DFT results

crystal & case & functional & remark & result \\
\hline
amorphous InGaZnO_x (In/Ga/Zn molar ratio 2/3/1) & Zn atom (bonded to 4 O; 4.00 Å from the defect) at interstitial H (charge -1; as H on metal; nearest metals Ga at 1.6 Å, Ga at 2.3 Å, Ga at 2.5 Å, Ga at 2.7 Å and Ga at 3.0 Å) & r²SCAN & not checked against measurements; a learned potential made the glass; usually not the lowest form at this charge; without the cell's charged background, about 0.2 eV higher per unit of positive charge; with the core hole its sign may differ & initial-state Zn 1s binding-energy shift (relative to its element's mean in the defect-free film) 0.04 eV; initial-state Zn 1s binding-energy shift (relative to the same atom without the defect) -0.15 eV \\
amorphous In-Zn mixed oxide with a molar In-to-Zn ratio of 1:3 & Zn atom (bonded to 5 O; to 4 O without the defect; 2.54 Å from the defect) at an O vacancy holding two H (charge +2; as one H on metal and a hydroxyl; the missing O was bonded to 3 In and 1 Zn; nearest metals Zn at 1.7 Å, In at 2.0 Å, In at 2.6 Å, In at 3.0 Å and In at 3.6 Å) & r²SCAN & not checked against measurements; a learned potential made the glass; without the cell's charged background, about 0.2 eV higher per unit of positive charge; with the core hole its sign may differ & initial-state Zn 1s binding-energy shift (relative to its element's mean in the defect-free film) -0.08 eV; initial-state Zn 1s binding-energy shift (relative to the same atom without the defect) 0.09 eV \\
amorphous InGaZnO_x (In/Ga/Zn molar ratio 5/1/6) & Zn atom (bonded to 4 O; 2.24 Å from the defect) at an O vacancy (charge +2; the missing O was bonded to 1 In, 1 Ga and 2 Zn; nearest metals Zn at 1.9 Å, Zn at 2.2 Å, Ga at 2.4 Å, In at 2.6 Å and Zn at 3.1 Å) & r²SCAN & not checked against measurements; a learned potential made the glass; without the cell's charged background, about 0.2 eV higher per unit of positive charge; with the core hole its sign may differ & initial-state Zn 1s binding-energy shift (relative to its element's mean in the defect-free film) 0.53 eV; initial-state Zn 1s binding-energy shift (relative to the same atom without the defect) 0.27 eV \\
amorphous InGaZnO$_4$ quenched at 270 K/ps & Zn atom (bonded to 4 O; 3.41 Å from the defect) at an O vacancy with one H 4.0 Å away (charge +1; as H on metal; the missing O was bonded to 1 In and 2 Zn; the metals nearest to the vacant site are Zn at 1.8 Å, In at 2.2 Å, Zn at 2.3 Å, In at 2.8 Å and Ga at 3.1 Å) & r²SCAN & not checked against measurements; a learned potential made the glass; includes a lasting rearrangement of the glass; without the cell's charged background, about 0.2 eV higher per unit of positive charge; with the core hole its sign may differ & initial-state Zn 1s binding-energy shift (relative to its element's mean in the defect-free film) -0.04 eV; initial-state Zn 1s binding-energy shift (relative to the same atom without the defect) 0.03 eV \\
amorphous In-Zn mixed oxide with a molar In-to-Zn ratio of 1:5 & Zn atom (neighbours O at 1.91, 1.93 and 2.02 Å; H at 1.71 Å; nearest metal Zn at 2.72 Å; 1.71 Å from the defect) at interstitial H (charge -1; as H on metal; nearest metals Zn at 1.7 Å, In at 1.9 Å, Zn at 2.7 Å, Zn at 2.8 Å and Zn at 3.0 Å) & r²SCAN & not checked against measurements; a learned potential made the glass; usually not the lowest form at this charge; includes a lasting rearrangement of the glass; without the cell's charged background, about 0.2 eV higher per unit of positive charge; with the core hole its sign may differ & initial-state Zn 1s binding-energy shift (relative to its element's mean in the defect-free film) 0.45 eV; initial-state Zn 1s binding-energy shift (relative to the same atom without the defect) 0.43 eV \\
amorphous In-Zn mixed oxide with a molar In-to-Zn ratio of 1:2 & Zn atom (bonded to 5 O; to 4 O without the defect; 2.63 Å from the defect) at an O vacancy holding two H (charge 0; as two H on metals; the missing O was bonded to 2 In and 2 Zn; nearest metals Zn at 1.9 Å, In at 2.4 Å, Zn at 2.6 Å, In at 2.8 Å and Zn at 3.0 Å) & r²SCAN & not checked against measurements; a learned potential made the glass; with the core hole its sign may differ & initial-state Zn 1s binding-energy shift (relative to its element's mean in the defect-free film) 0.06 eV; initial-state Zn 1s binding-energy shift (relative to the same atom without the defect) 0.29 eV \\
amorphous In-Ga-Zn oxide (In:Ga:Zn = 1:3:2) & Zn atom (bonded to 5 O; 3.94 Å from the defect) at an O vacancy holding one H (charge -1; as H on metal; the missing O was bonded to 2 Ga and 1 Zn; nearest metals Ga at 1.6 Å, Zn at 1.7 Å, Ga at 1.9 Å, Ga at 2.9 Å and Zn at 3.4 Å) & r²SCAN & not checked against measurements; a learned potential made the glass; it may ionize in a larger cell; metals trap two of the electrons, and in HSE06 such forms are almost never as stable as charge +1; without the cell's charged background, about 0.2 eV higher per unit of positive charge; with the core hole its sign may differ & initial-state Zn 1s binding-energy shift (relative to its element's mean in the defect-free film) -0.18 eV; initial-state Zn 1s binding-energy shift (relative to the same atom without the defect) -0.12 eV \\
amorphous In-Ga-Zn oxide (In:Ga:Zn = 2:1:3) & Zn atom (bonded to 4 O; 3.89 Å from the defect) at an O vacancy (charge +2; the missing O was bonded to 2 Ga and 2 Zn; nearest metals Ga at 2.1 Å, Zn at 2.2 Å, Zn at 2.4 Å, Ga at 2.4 Å and Zn at 3.2 Å) & r²SCAN & not checked against measurements; a learned potential made the glass; without the cell's charged background, about 0.2 eV higher per unit of positive charge; with the core hole its sign may differ & initial-state Zn 1s binding-energy shift (relative to its element's mean in the defect-free film) -0.17 eV; initial-state Zn 1s binding-energy shift (relative to the same atom without the defect) 0.19 eV \\
amorphous In-Ga-Zn oxide (In:Ga:Zn = 1:3:6) & Zn atom (bonded to 4 O; 3.72 Å from the defect) at interstitial H (charge -1; as a hydroxyl; nearest metals Zn at 2.3 Å, Zn at 2.5 Å, Ga at 2.6 Å, Ga at 2.6 Å and Zn at 2.7 Å) & r²SCAN & not checked against measurements; a learned potential made the glass; it may ionize in a larger cell; metals trap two of the electrons, and in HSE06 such forms are almost never as stable as charge +1; without the cell's charged background, about 0.2 eV higher per unit of positive charge; with the core hole its sign may differ & initial-state Zn 1s binding-energy shift (relative to its element's mean in the defect-free film) 0.16 eV; initial-state Zn 1s binding-energy shift (relative to the same atom without the defect) 0.05 eV \\
amorphous Ga-Zn oxide (Ga:Zn = 1:1) & Zn atom (bonded to 4 O; 3.41 Å from the defect) at interstitial H (charge +1; as a hydroxyl; nearest metals Ga at 2.4 Å, Ga at 2.5 Å, Zn at 2.8 Å, Zn at 2.8 Å and Ga at 3.0 Å) & r²SCAN & not checked against measurements; a learned potential made the glass; without the cell's charged background, about 0.2 eV higher per unit of positive charge; with the core hole its sign may differ & initial-state Zn 1s binding-energy shift (relative to its element's mean in the defect-free film) 0.19 eV; initial-state Zn 1s binding-energy shift (relative to the same atom without the defect) 0.15 eV \\
amorphous InGaZnO_x (In/Ga/Zn molar ratio 1/4/1) & Zn atom (neighbours O at 1.92, 1.94 and 1.98 Å; H at 1.79 Å; nearest metal Ga at 2.89 Å; 1.79 Å from the defect) at an O vacancy holding one H (charge -1; as H on metal; the missing O was bonded to 1 In, 1 Ga and 1 Zn; nearest metals Ga at 1.5 Å, In at 1.8 Å, Zn at 2.3 Å, In at 3.4 Å and Ga at 3.6 Å) & r²SCAN & not checked against measurements; a learned potential made the glass; metals trap two of the electrons, and in HSE06 such forms are almost never as stable as charge +1; without the cell's charged background, about 0.2 eV higher per unit of positive charge; with the core hole its sign may differ & initial-state Zn 1s binding-energy shift (relative to its element's mean in the defect-free film) 0.18 eV; initial-state Zn 1s binding-energy shift (relative to the same atom without the defect) 0.70 eV \\
amorphous Ga-Zn mixed oxide with a molar Ga-to-Zn ratio of 2:1 & Zn atom (bonded to 4 O; 3.34 Å from the defect) at an O vacancy (charge 0; the missing O was bonded to 2 Ga and 1 Zn; nearest metals Ga at 1.4 Å, Zn at 1.7 Å, Ga at 1.8 Å, Zn at 3.3 Å and Ga at 3.5 Å) & r²SCAN & not checked against measurements; a learned potential made the glass; with the core hole its sign may differ & initial-state Zn 1s binding-energy shift (relative to its element's mean in the defect-free film) -0.20 eV; initial-state Zn 1s binding-energy shift (relative to the same atom without the defect) -0.03 eV \\
amorphous InGaZnO_x (In/Ga/Zn molar ratio 1/2/1) & Zn atom (bonded to 4 O and 1 H; to 4 O without the defect; 1.99 Å from the defect) at an O vacancy holding one H (charge +1; as H on metal; the missing O was bonded to 2 Ga and 1 Zn; nearest metals Ga at 1.7 Å, Zn at 2.2 Å, Ga at 2.9 Å, Ga at 3.0 Å and Zn at 3.3 Å) & r²SCAN & not checked against measurements; a learned potential made the glass; includes a lasting rearrangement of the glass; without the cell's charged background, about 0.2 eV higher per unit of positive charge; with the core hole its sign may differ & initial-state Zn 1s binding-energy shift (relative to its element's mean in the defect-free film) 0.72 eV; initial-state Zn 1s binding-energy shift (relative to the same atom without the defect) 0.58 eV \\
amorphous Ga-Zn mixed oxide with a molar Ga-to-Zn ratio of 1:5 & Zn atom (bonded to 4 O; to 5 O without the defect; 3.90 Å from the defect) at an O vacancy (charge 0; the missing O was bonded to 4 Zn; nearest metals Zn at 1.5 Å, Zn at 1.7 Å, Zn at 2.4 Å, Zn at 2.9 Å and Zn at 3.0 Å) & r²SCAN & not checked against measurements; a learned potential made the glass; includes a lasting rearrangement of the glass; with the core hole its sign may differ & initial-state Zn 1s binding-energy shift (relative to its element's mean in the defect-free film) -0.17 eV; initial-state Zn 1s binding-energy shift (relative to the same atom without the defect) 0.11 eV \\
amorphous Ga-Zn oxide (Ga:Zn = 5:1) & Zn atom (bonded to 4 O; 3.79 Å from the defect) at an O vacancy with one H 2.8 Å away (charge -1; as H on metal; the missing O was bonded to 3 Ga; the metals nearest to the vacant site are Ga at 1.5 Å, Ga at 1.6 Å, Ga at 2.3 Å, Ga at 2.9 Å and Ga at 3.1 Å) & r²SCAN & not checked against measurements; a learned potential made the glass; metals trap two of the electrons; without the cell's charged background, about 0.2 eV higher per unit of positive charge; with the core hole its sign may differ & initial-state Zn 1s binding-energy shift (relative to its element's mean in the defect-free film) -0.22 eV; initial-state Zn 1s binding-energy shift (relative to the same atom without the defect) 0.01 eV \\
amorphous InGaZnO_x (In/Ga/Zn molar ratio 3/1/1) & Zn atom (neighbours O at 2.03, 2.06, 2.09, 2.12 and 2.22 Å; nearest metal In at 3.07 Å), quenched structure 6, no defects & r²SCAN & not checked against measurements; a learned potential made the glass & initial-state Zn 1s binding-energy shift (relative to its element's mean in the defect-free film) 0.05 eV \\